Computed values

## AuZn8 [I4/mmm]
DFT-r2SCAN results
Im ε_inter at ħω = 3 eV: 8.2
Im ε_inter at ħω = 5 eV: 2.5